Computed values

MACE-MPA-0 (machine-learned potential) gives the (001) NaO3Br surface [No. 198] (10.0 Å thin film) an E_surf of 0.21 J m⁻².
PBE+D3(BJ) predicts that the (0001) surface of Mg3Au [P63/mmc] (17.0 Å film) (remark: doubtful: it includes the strain energy of another functional's geometry) has an E_surf of 1.19 J m⁻².
DFT-PBEsol gives the (101) L10 PtPd surface [No. 123] (11.2 Å thin film) an E_surf of 1.78 J m⁻².
PET-OMat-S (machine-learned potential) predicts that the (110) MoWSi4 surface [No. 123] (4.5 Å thin film) has an E_surf of 2.03 J m⁻².